The (110) surface of W2Mo3 (C2/m) (12.6 Å film) was studied in EAM (force field), where its E_surf equals 2.8 J/m².
Within DFT-r2SCAN, the (010) surface of AuGa (Pnma) (5.6 Å film) (remark: doubtful: it includes the strain energy of another functional's geometry) is found to have an E_surf of 0.9 J/m².
Within DFT-PBE, an In5PAs2Sb2(11-20) slab (#160) (6.7-Å-thick slab) is found to have an E_surf of 0.4 J/m².
Within DFT-PBEsol, a CdCuGe(0 1 0) slab (#46) (6.3-Å-thick slab) is found to have an E_surf of 0.9 J/m².
Within DFT-PBE, a Mn3Pt(0001) slab (#194) (7.9-Å-thick slab) (remark: doubtful: it includes the strain energy of another functional's geometry) is found to have an E_surf of 2.6 J/m².
a NbAs(1 0 0) slab (#109) (8.6-Å-thick slab) was studied in MACE-MPA-0 (machine-learned potential), where its E_surf equals 2.1 J/m².
Within DFT-PBEsol, a delta′-Ti2N(0 0 1) slab (#141) (13.2-Å-thick slab) is found to have an E_surf of 2.2 J/m².
Within RPBE, a VNbO4(1 0 0) slab (#113) (9.4-Å-thick slab) (remark: doubtful: it includes the strain energy of another functional's geometry) is found to have an E_surf of 0.7 J/m².
a theta-Al2Cu(1 0 1) slab (5.6-Å-thick slab) was studied in EAM (force field), where its E_surf equals 1.2 J/m².
a layered hexagonal AlN(10-10) slab (#194) (11.5-Å-thick slab) was studied in DFT-PBE, where its E_surf equals 1.8 J/m².
an orthorhombic PtSi(0 1 0) slab (5.4-Å-thick slab) was studied in DFT-PBE, where its E_surf equals 1.5 J/m².
Within DFT-r2SCAN, the (11-20) surface of Al3InAsSb3 (R3m) (4.3 Å film) is found to have an E_surf of 0.8 J/m².
Within DFT-PBEsol, a vacancy-ordered double perovskite Cs2WCl6(1 1 1) slab (#225) (6.1-Å-thick slab) (remark: doubtful: it includes the strain energy of another functional's geometry) is found to have an E_surf of 0.1 J/m².
a CoAg(11-20) slab (#187) (5.4-Å-thick slab) was studied in MACE-MPA-0 (machine-learned potential), where its E_surf equals 0.9 J/m².
Within PET-OMAD-S (machine-learned potential), a ZrPtSi(0 0 1) slab (#62) (15.2-Å-thick slab) is found to have an E_surf of 2.4 J/m².
a TiN(1 1 0) slab (13.5-Å-thick slab) was studied in MEAM (force field), where its E_surf equals 2.6 J/m².